Simulation summary

Crystal	Case	Theory	Remark	Result
surface reaction CCHCHC(C)O_ads → CHCHC_ads + CCO_ads over Rh(211)	-	r²SCAN+rVV10//rev-vdW-DF2	not checked against measurements; the slab's lower magnetic state isn't used	ΔEr (each adsorbed species calculated separately) -0.06 eV
surface reaction CH3NH_ads → CH3N_ads + H_ads on single-crystal Mo(111)	-	RPBE//rev-vdW-DF2	not checked against measurements	ΔEr (each adsorbed species calculated separately) -0.02 eV
Ti(CH3)Cl2(ads) → TiCl2(ads) + CH3(ads) on γ-TiAl(110) with Al termination	-	RPBE//rev-vdW-DF2	this method puts whole depositions too far uphill; may include the slab's own magnetism	ΔEr (each adsorbed species calculated separately) 0.08 eV
hydroxylated HfO2 (monoclinic) (-111), 2.3 terminal + 2.3 bridging OH/nm^2	reaction O-H* + MoF6 → O-MoF5* + HF (first ligand exchange), surface supercell of 1.31 nm²	rev-vdW-DF2//r²SCAN+rVV10	not checked against measurements	best-site reaction energy including product desorption, from separated reactants to separated products (best of the sites found) -1.69 eV
the reaction CCHCHC* + O* → CCHCC* + OH* on Co(0001)	-	r²SCAN+rVV10//rev-vdW-DF2	not checked against measurements; its magnetic state may differ from rev-vdW-DF2's	ΔEr (each adsorbed species calculated separately) 0.12 eV
elementary step Ta(NH2)Cl5(ad) → TaCl5(ad) + NH2(ad) on ε-TaN(10-11) terminated by N atoms	-	optB88-vdW//rev-vdW-DF2	this method puts whole depositions too far uphill	ΔEr (each adsorbed species calculated separately) -2.51 eV
clean GaSb(110)	reaction Te (adatom) + Sb (top layer) → Te (top layer) + Sb (adatom) (an adatom's exchange into the top layer), 1.58 nm² cell	r²SCAN+rVV10	not checked against measurements	ΔE_rxn 0.13 eV
chlorine-passivated germanium (001) surface with 2×1 periodicity	reaction SiCl2(g) + Cl* → SiCl3* (insertion in a surface bond) at a surface Sn atom next to Ge, surface supercell of 2.56 nm²	r²SCAN+rVV10	not checked against measurements	reaction energy ΔE, separated reactants → product -2.20 eV
bare Ru(0001)	reaction [C4H9S]* + AlMe2(OiPr) → Me* + [C4H9S]AlMe(OiPr) (AlMe2(OiPr) = isopropoxodimethylaluminium) at a full inhibitor layer of butanethiol (bound by BuSH → C4H9S* + ½ H2; 5.7 per nm²), 1.57 nm² cell	optB88-vdW//r²SCAN+rVV10	not checked against measurements	E(separated products) − E(separated reactants) 1.76 eV
clean Ge(001)-2×1	reaction SiCl2(g) → SiCl2* (addition to dangling bonds; the Si atom bridges the two sites) at neighbouring atoms of two dimers in one row (bare Ge and bare Ge), 2.56 nm² cell	r²SCAN+rVV10	not checked against measurements	reaction energy ΔE, separated reactants → product -2.25 eV
amorphous SiO2 with 4.1 OH/nm²	reaction O-[C3H9Si]* + HfCp(OMe)3 → O-Hf(C5H5)(OMe)2* + [C3H9Si]OMe (HfCp(OMe)3 = (cyclopentadienyl)trimethoxohafnium) at a full inhibitor layer of (dimethylamino)trimethylsilane (bound by SiMe3(NMe2) + H* → SiC3H9* + C2H7N; 2.8 per nm²), less one molecule per cell,, supercell area of 1.45 nm²	optB88-vdW//r²SCAN+rVV10	not checked against measurements; one patch of a glass that a learned potential made; the slab has a lower form	energy of the adsorbed products relative to the separated reactants -0.22 eV
reaction Co(tmeda)Cl2* + H* → Co(tmeda)Cl* + HCl* on Co/Si-terminated CoSi(100)	tmeda: tetramethylethylenediamine	optB88-vdW//rev-vdW-DF2	this method puts whole depositions too far uphill	ΔEr (each adsorbed species calculated separately) 1.19 eV